compound & symmetry & system & theory & remark & result \\
\hline
SrFeOsO$_6$ & P312 & - & PBEsol+SOC & doubtful & calculated band gap 0.0 eV \\
Sr$_2$Rh$_4$ZnSn$_3$ & P$\bar{4}$m2 & Al substituting for Sn (Al$_{\mathrm{Sn}}$) (5-fold site), 8.33% Al substitution & DFT-r2SCAN & - & unit-cell parameter a 4.469 angstrom; lattice parameter c 10.61 angstrom; mean dopant–neighbour distance over the 5 closest atoms 2.492 angstrom; per-atom volume change ΔV/V$_0$ -0.947 % \\
NbWMo$_{14}$ & P4/mmm & neutral H interstitial (H$_{\mathrm{i}}$), 32 atoms/cell & DFT-PBEsol & - & electronic DOS in a window of about ±0.4 eV centered on the Fermi energy 0.610 states/eV per atom \\
YNiP & P6$_3$/mmc & neutral antisite Ni on the Y sublattice (Ni$_{\mathrm{Y}}$) (site 1 of 2), 36 atoms/cell & DFT-r2SCAN & - & average nearest-neighbor outward relaxation at the defect site -0.037 angstrom; largest displacement of a host atom 0.130 angstrom \\